Calculated properties

Nb4NiSi [I422] by r2SCAN -> average atomic basin volume of niobium from Bader analysis 16.1 Å3, average atomic basin volume of nickel from Bader analysis 14.7 Å3, average atomic basin volume of silicon from Bader analysis 16.6 Å3
Ba2SrSeO6 [Fm-3m] by r2SCAN -> average atomic basin volume of barium from Bader analysis 23.1 Å3, average atomic basin volume of strontium from Bader analysis 14.7 Å3, average atomic basin volume of selenium from Bader analysis 6.2 Å3, average atomic basin volume of oxygen from Bader analysis 13.3 Å3
Au4GaSn [C2/m] by r2SCAN -> average atomic basin volume of gold from Bader analysis 22.1 Å3, average atomic basin volume of gallium from Bader analysis 12.8 Å3, average atomic basin volume of tin from Bader analysis 18.7 Å3
LaYC [C2/m] by r2SCAN+rVV10 -> average atomic basin volume of lanthanum from Bader analysis 29.6 Å3, average atomic basin volume of yttrium from Bader analysis 25.2 Å3, average atomic basin volume of carbon from Bader analysis 20.2 Å3
La3P2O [Pnma] by r2SCAN -> average atomic basin volume of lanthanum from Bader analysis 22.7 Å3, average atomic basin volume of phosphorus from Bader analysis 34.0 Å3, average atomic basin volume of oxygen from Bader analysis 13.6 Å3
LiGeVTe3 [P21/m] by r2SCAN+rVV10 -> average atomic basin volume of lithium from Bader analysis 3.9 Å3, average atomic basin volume of germanium from Bader analysis 21.3 Å3, average atomic basin volume of vanadium from Bader analysis 12.2 Å3, average atomic basin volume of tellurium from Bader analysis 38.1 Å3
Y2Ir5GaB2 [P4/mbm] by r2SCAN -> average atomic basin volume of yttrium from Bader analysis 12.3 Å3, average atomic basin volume of iridium from Bader analysis 18.6 Å3, average atomic basin volume of gallium from Bader analysis 11.9 Å3, average atomic basin volume of boron from Bader analysis 7.0 Å3
CeRhPbH2 [P63/mmc] by r2SCAN -> average atomic basin volume of cerium from Bader analysis 21.1 Å3, average atomic basin volume of rhodium from Bader analysis 20.7 Å3, average atomic basin volume of lead from Bader analysis 24.4 Å3, average atomic basin volume of hydrogen from Bader analysis 6.3 Å3
Tl6MgI2Br6 [Fm-3m] by r2SCAN+rVV10 -> average atomic basin volume of thallium from Bader analysis 33.4 Å3, average atomic basin volume of magnesium from Bader analysis 6.3 Å3, average atomic basin volume of iodine from Bader analysis 45.2 Å3, average atomic basin volume of bromine from Bader analysis 39.7 Å3
SrLaPd2As2 [P-3m1] by r2SCAN -> average atomic basin volume of strontium from Bader analysis 19.0 Å3, average atomic basin volume of lanthanum from Bader analysis 21.4 Å3, average atomic basin volume of palladium from Bader analysis 23.2 Å3, average atomic basin volume of arsenic from Bader analysis 25.9 Å3
Mn3Pt [P63/mmc] by r2SCAN -> average atomic basin volume of manganese from Bader analysis 12.1 Å3, average atomic basin volume of platinum from Bader analysis 21.9 Å3
Y2Te2S [Ibam] by r2SCAN+rVV10 -> average atomic basin volume of yttrium from Bader analysis 16.0 Å3, average atomic basin volume of tellurium from Bader analysis 43.1 Å3, average atomic basin volume of sulfur from Bader analysis 28.0 Å3
FeRuBr6 [Cm] by r2SCAN+U+rVV10 -> average atomic basin volume of iron from Bader analysis 10.4 Å3, average atomic basin volume of ruthenium from Bader analysis 14.0 Å3, average atomic basin volume of bromine from Bader analysis 32.6 Å3
Hf3NbB4 [Amm2] by r2SCAN -> average atomic basin volume of hafnium from Bader analysis 13.2 Å3, average atomic basin volume of niobium from Bader analysis 15.2 Å3, average atomic basin volume of boron from Bader analysis 11.3 Å3
Hf5B6 [Cmmm] by r2SCAN -> average atomic basin volume of hafnium from Bader analysis 13.4 Å3, average atomic basin volume of boron from Bader analysis 11.0 Å3
Sc2CrRh9 [P4/mmm] by r2SCAN -> average atomic basin volume of scandium from Bader analysis 9.2 Å3, average atomic basin volume of chromium from Bader analysis 9.6 Å3, average atomic basin volume of rhodium from Bader analysis 16.1 Å3